Computed values

Formula, Space group, System, Functional, Defect formation energy with EF halfway between the VBM and CBM [eV]
Ba2MgC6O6N6, "R-3, No. 148", "Mg_Ba, host decomposition products as atomic reservoirs", r2SCAN with HSE06 band edges, 2.46